Calculations on monoclinic MoCrSi4 (space group C2/m) with r2SCAN yield a bulk modulus of 215 GPa.